Simulation summary

ScCsH2P2O8 (No. 14), [100] axis strained uniaxially by +1.5% | DFT-PBEsol | static k value 8.8
CdGaInO4 (No. 160) | DFT-PBEsol (remark: doubtful) | static k value 11.9